Simulation summary

compound & space group & case & theory & remark & result \\
\hline
baddeleyite-type hafnium oxide & - & Br$_\text{O}$, charge 0, spin 1/2, on the O site with 3 Hf at a mean 2.08 Å, about C1 symmetry, nucleus: Hf with 7 O at 2.04 to 2.23 Å, 3.24 Å from the atom with the most spin & r²SCAN on HSE06 geometries & - & net spin on the atom (in its Voronoi cell) 0.038 electrons \\
GaSb (F-43m) with Ge on 3.12% of the Ga sites (5.5×10²⁰ cm⁻³) & - & periodic array of neutral dopants, at the undoped r2SCAN+rVV10 lattice, no spin-orbit coupling & TASK on r²SCAN geometries & not checked against measurements & shift on doping of the lowest level into which the conduction band edge splits -0.323 eV; spectral weight of the lowest level into which the conduction band edge splits 41 %; shift on doping of the second-lowest level into which the conduction band edge splits 0.055 eV; spectral weight of the second-lowest level into which the conduction band edge splits 56 % \\
Ni(dmap) adsorbed on Al-terminated NiAl(100) & - & dmap: 1-dimethylamino-2-propoxide & optB88-vdW//rev-vdW-DF2 & the same calculation in rev-vdW-DF2 missed its lab check & formation energy (against Ni(s), CH4(g), H2O(g), NH3(g) and H2(g)) 1.20 eV \\
reaction HI* → H* + I* on Ru(0001) precovered with 1.3 dmpd per nm² & - & 1.59 nm² cell, dmpd: 2,4-dimethylpentadienyl & harmonic transition-state theory on RPBE//rev-vdW-DF2 & any barrier to entering the layer is left out; the saddle is mainly another motion than the bond's breaking & log10 of the reaction probability per collision from the gas (300 °C, if the layer doesn't block it) -3.3 \\
the reaction 5 Mo(CO)6(g) + 6 SiH2I2(g) → Mo5Si3(s) + 3 SiI4(g) + 30 CO(g) + 6 H2(g) & - & - & ωB97M-V with measured sublimation enthalpies and rev-vdW-DF2's formation energy of the solid & this method missed its lab check & reaction enthalpy at 298 K 7.44 eV \\
OH-terminated amorphous Al$_2$O$_3$ (7.2 OH nm⁻²) & - & N atom (bonded to C and W) of intact adsorbed W(NtBu)2(NMe2)2, 0.45 nm⁻² coverage & r²SCAN+rVV10 & one small patch, and a learned potential made the glass; the surface is metastable, as it has a lower form; at best metastable, as a reacted form is lower & bond length N-C 1.45 Å; bond length N-W 1.74 Å; height above the adsorbate-free surface's top heavy atom 2.1 Å \\
Cu2O & Pn-3m & N on O's site next to interstitial H, charge 0, Cs symmetry, local vibrational mode: the 2nd highest of 5, a bend or wag of H across its bond to N & PBEsol at r²SCAN's lattice & the structure may be metastable in r2SCAN & harmonic wavenumber 844 cm-1 \\
2H-aluminum nitride & - & Sc$_\text{Al}$–C$_\text{N}$, charge 0, spin 1/2, about C3v symmetry, nucleus: Al with 4 N at 1.88 to 1.89 Å, 4.24 Å from the atom with the most spin, mean of 6 alike & PBEsol on HSE06 geometries & - & quadrupole coupling eQVzz/h of ²⁷Al 1.36 MHz; net spin on the atom (in its Voronoi cell) 0.003 electrons \\
α-quartz silica & - & Zr$_\text{Si}$–Sn$_\text{Si}$, spin-1/2 center with charge +1 and roughly C1 symmetry & PBEsol on HSE06 geometries & - & net spin on all the O atoms 1.02 electrons; net spin on all the Si atoms 0.00 electrons; net spin on all the Sn atoms -0.01 electrons; net spin on all the Zr atoms -0.01 electrons \\
a-InGaZnO (In:Ga:Zn = 1:4:1) & - & Zn atom (neighbours O at 1.96, 2.04, 2.04, 2.07 and 2.25 Å; nearest metal Ga at 3.03 Å; 3.2 Å from the defect) at an O vacancy (charge +2; the missing O was bonded to 1 In, 2 Ga and 1 Zn; nearest metals In at 2.4 Å, Ga at 2.5 Å, Zn at 2.7 Å, Ga at 2.8 Å and Zn at 3.2 Å) & r2SCAN & not checked against measurements; a learned potential made the glass; includes a lasting rearrangement of the glass; without the cell's charged background, about 0.2 eV higher per unit of positive charge; with the core hole its sign may differ & initial-state Zn 1s binding-energy shift (relative to its element's mean in the defect-free film) -0.32 eV; initial-state Zn 1s binding-energy shift (relative to the same atom without the defect) -0.41 eV \\
3C-SiC & F-43m & Ni on Si's site, 3C polytype, charge 0, spin 1, about Cs symmetry, nucleus: C with 3 Si at 1.86 to 1.89 Å and 1 Ni at 1.95 Å, 1.95 Å from the atom with the most spin & r²SCAN on HSE06 geometries & in a test radical the isotropic part was over 25% off the all-electron value & isotropic ¹³C hyperfine coupling a 21.9 MHz; axial ¹³C hyperfine coupling b (A∥ = a + 2b) 8.06 MHz \\
ferroelectric LiNbO3 & R3c & Sn on Nb's site & G0W0@r²SCAN + r²SCAN relaxation energies & a charge may not be stable; the host's gap is unsure; the carriers probably lie mostly on the host's atoms; not converged with the cell's size; not checked against measurements & transition level above valence band (+2/+1) 0.59 eV \\
substitutional gold impurity at the Σ5 (210)[001] symmetric tilt grain boundary in face-centered cubic copper & - & boundary decorated with one Au atom per 0.14 nm², elongated along its normal at 0 K with the cross-section held fixed, bicrystal cell of 30 sites, smallest width 3.6 Å, interboundary distance 12 Å, strain computed from the undecorated bicrystal's length & r2SCAN & - & distance between the Au-Cu neighbours that the load stretches most (at 0% strain) 2.76 Å; radius of the largest void, to the nearest nucleus (at 0% strain) 2.1 Å \\
wurtzite zinc oxide & P6$_3$mc & Sr$_\text{Zn}$, charge state q = 0 & HSE06 & - & distance from Sr to O (the 3 nearest O) 2.28 Å; stretching force constant between Sr and O (the 3 nearest O) 7.3 eV/Å²; distance from Sr to O (the 4th nearest O) 2.33 Å; stretching force constant between Sr and O (the 4th nearest O) 5.8 eV/Å² \\
a-InGaZnO (In:Ga:Zn = 10:1:1) & - & O atom (bonded to 3 In; 1.93 Å from the defect) at an O vacancy holding two H (charge +2; as one H on metal and a hydroxyl; the missing O was bonded to 3 In and 1 Ga; nearest metals Ga at 1.8 Å, In at 2.2 Å, In at 2.5 Å, In at 2.8 Å and In at 3.6 Å) & r2SCAN & not checked against measurements; a learned potential made the glass; includes a lasting rearrangement of the glass; without the cell's charged background, about 0.2 eV higher per unit of positive charge; with the core hole its sign may differ & initial-state O 1s binding-energy shift (relative to its element's mean in the defect-free film) 0.48 eV; initial-state O 1s binding-energy shift (relative to the same atom without the defect) 0.65 eV \\
polar orthorhombic (Pca21) ZrO2 with Mg on 6.25% of the cation sites and Ta on 12.5% of the cation sites & - & stress-free, one quasi-random Zr26Ta4Mg2O64 cell, uniform polarization reversal with the polar and spacer layers swapping roles & PBEsol & not checked against measurements & energy of the reversed state relative to the start, with the dopants left in place 0.6 meV per formula unit; spontaneous polarization (half the charge switched along c) 53.0 μC/cm² \\